Simulation summary

We ran r2SCAN ΔSCF on r2SCAN+rVV10 geometries on a C atom (in C6H19GaHfN3O2; bonded to 3 H and N; one of 6 alike) of the adsorbed product of the step Ga-O-H* + Hf(NMe2)4 → Ga-O-Hf(NMe2)3* + HNMe2 (earlier: GaMe3 binds at O-H and loses Me as CH4, then H2O replaces the grafted group's Me with OH, releasing CH4 (twice)) on (101) surface of α-cristobalite SiO2 with a single-silanol density of 4.9 nm⁻² (adsorption density 0.61 nm⁻²) (remark: not checked against measurements; the product may have lower forms) and found that its core-level C 1s binding-energy shift (relative to C bonded to 3 H and N in gaseous Hf(NMe2)4, a mean over 8 such atoms) is 0.27 eV, its initial-state part of the C 1s shift (relative to C bonded to 3 H and N in gaseous Hf(NMe2)4, a mean over 8 such atoms) is 0.68 eV and its final-state (screening) part of the C 1s shift (relative to C bonded to 3 H and N in gaseous Hf(NMe2)4, a mean over 8 such atoms) is -0.41 eV.